{"formula": "V11Ga", "sg": "Immm", "xc": "r2SCAN", "average net Bader charge per V atom [e]": 0.10, "average net Bader charge per Ga atom [e]": -1.06}
{"formula": "IrY₄Te₂Se", "sg": "No. 10", "xc": "r2SCAN+rVV10", "average net Bader charge per Y atom [e]": 1.73, "average net Bader charge per Ir atom [e]": -2.57, "average net Bader charge per Te atom [e]": -1.40, "average net Bader charge per Se atom [e]": -1.53}
{"formula": "La2Au3Al4Si", "sg": "P-4m2", "xc": "r2SCAN", "average net Bader charge per La atom [e]": 1.55, "average net Bader charge per Au atom [e]": -2.68, "average net Bader charge per Al atom [e]": 1.60, "average net Bader charge per Si atom [e]": -1.45}
{"formula": "Ga₄InAu₃Ba₂", "sg": "No. 115", "xc": "r2SCAN", "average net Bader charge per Ba atom [e]": 1.29, "average net Bader charge per Au atom [e]": -1.08, "average net Bader charge per In atom [e]": 0.05, "average net Bader charge per Ga atom [e]": 0.15}
{"formula": "VTaO₄", "sg": "No. 13", "xc": "r2SCAN+U", "average net Bader charge per Ta atom [e]": 3.02, "average net Bader charge per V atom [e]": 2.01, "average net Bader charge per O atom [e]": -1.26}
{"formula": "ZnCaGe", "sg": "No. 194", "xc": "r2SCAN", "average net Bader charge per Ca atom [e]": 1.42, "average net Bader charge per Zn atom [e]": -0.12, "average net Bader charge per Ge atom [e]": -1.30}
{"formula": "SnAuMg₂La", "sg": "No. 107", "xc": "r2SCAN", "average net Bader charge per La atom [e]": 1.54, "average net Bader charge per Mg atom [e]": 1.47, "average net Bader charge per Au atom [e]": -2.53, "average net Bader charge per Sn atom [e]": -1.95}
{"formula": "Sc2Pt3Al5", "sg": "Cmc21", "xc": "r2SCAN", "average net Bader charge per Sc atom [e]": 1.60, "average net Bader charge per Pt atom [e]": -3.77, "average net Bader charge per Al atom [e]": 1.63}
{"formula": "TiBa₂S₄", "sg": "No. 62", "xc": "r2SCAN+rVV10", "average net Bader charge per Ba atom [e]": 1.52, "average net Bader charge per Ti atom [e]": 1.76, "average net Bader charge per S atom [e]": -1.20}
{"formula": "AuIrTi₂", "sg": "No. 123", "xc": "r2SCAN", "average net Bader charge per Ti atom [e]": 1.41, "average net Bader charge per Ir atom [e]": -1.64, "average net Bader charge per Au atom [e]": -1.18}
{"formula": "FeCrB", "sg": "No. 12", "xc": "r2SCAN", "average net Bader charge per Cr atom [e]": 0.77, "average net Bader charge per Fe atom [e]": 0.12, "average net Bader charge per B atom [e]": -0.88}
{"formula": "C₆H₅K₂NaO₇", "sg": "No. 2", "xc": "r2SCAN+rVV10", "average net Bader charge per K atom [e]": 0.88, "average net Bader charge per Na atom [e]": 0.89, "average net Bader charge per H atom [e]": 0.16, "average net Bader charge per C atom [e]": 0.94, "average net Bader charge per O atom [e]": -1.30}
{"formula": "Zn₆Ag₁₂Mg", "sg": "No. 148", "xc": "r2SCAN", "average net Bader charge per Mg atom [e]": 1.58, "average net Bader charge per Ag atom [e]": -0.26, "average net Bader charge per Zn atom [e]": 0.26}
{"formula": "C₆H₄N₆", "sg": "No. 14", "xc": "r2SCAN+rVV10", "average net Bader charge per C atom [e]": 0.12, "average net Bader charge per H atom [e]": 0.07, "average net Bader charge per N atom [e]": -0.17}
{"formula": "C₁₄H₁₇N₃O₂", "sg": "No. 2", "xc": "r2SCAN+rVV10", "average net Bader charge per C atom [e]": 0.25, "average net Bader charge per H atom [e]": 0.16, "average net Bader charge per O atom [e]": -1.17, "average net Bader charge per N atom [e]": -1.28}
{"formula": "AcO₄N", "sg": "No. 59", "xc": "r2SCAN", "average net Bader charge per Ac atom [e]": 2.34, "average net Bader charge per N atom [e]": 0.92, "average net Bader charge per O atom [e]": -0.82}